Al at the (11-21)[1-100] symmetric tilt grain boundary in hcp Ru, most stable site, one solute atom per 0.84 nm²; DFT-r2SCAN; minimum Al-Ru distance from the solute: 2.52 Å; net atomic charge of the Al solute (Bader): 2.03 e; Voronoi atomic volume of segregated Al: 13.9 Å³
Al substituting for Si at the coincidence interface of C54 TiSi2(001) with Ru(0001), most stable site, one solute atom per 0.79 nm², matched at 1:3 surface cells, rotated by 29.9°, Ru strained by 2% and 1.4%, with a the shortest axis and c the longest; DFT-r2SCAN (remark: an idealized interface, with no sites tried inside the Ru); minimum Al-Ru distance from the solute: 2.53 Å; minimum Al-Si distance from the solute: 2.58 Å; minimum Al-Ti distance from the solute: 2.66 Å; net atomic charge of the Al solute (Bader): 1.53 e; Voronoi atomic volume of segregated Al: 13.9 Å³